| Crystal | Case | Functional | Result |
|---|---|---|---|
| gaseous Si2H5⁻ | singlet, anion of: disilanyl radical | ωB97X-D3(BJ) | ZPE correction 1.041 eV; lowest harmonic vibrational wavenumber 170 cm⁻¹; highest harmonic vibrational frequency 2108 cm⁻¹ |
| gaseous In(hmds) | name: (bis(trimethylsilyl)amido)indium | ωB97X-D3(BJ) | ZPE correction 6.241 eV |